Cd2SeTe in P3m1, +3% biaxial strain in the (0001) plane | PET-MAD-S 1.6 (machine-learned potential) | minimum optical phonon frequency ω_min at the Γ point (imaginary modes negative): 33.57 cm⁻¹
Pb2SbVO6 in Pmm2, orthorhombic, +1% uniaxial deformation along [010] | DFT-PBEsol | total magnetic moment per atom: 0.12 μB per atom
Hf2TiN3 in P-3m1 | PET-MAD-S 1.6 (machine-learned potential) | mean atomic volume: 11.0 Å^3/atom
GeSi2N4 in Pm, +2% uniaxial strain along [010], other dimensions held | DFT-PBE | calculated E_gap: 3.55 eV
rock-salt SnSe | PET-MAD-S 1.6 (machine-learned potential) (remark: doubtful: it includes the strain energy of another functional's geometry) | ΔE_f: -0.42 eV per atom; vs lab value: SnSe (SOL-B): formation enthalpy -22.6 kcal/mol (298 K)
SnCSiO6 in P2, monoclinic | DFT (LDA) | calculated smallest direct gap: 2.795 eV
SiBr4 in P21/c, -0.75% uniaxial strain along [001] | r²SCAN+D3(BJ) | longest Si bond length in the first coordination shell: 2.196 Å
Ti3WSi2Ge2 in Pmm2, orthorhombic | DFT-PBE | mean atomic volume: 15.7 Å^3/atom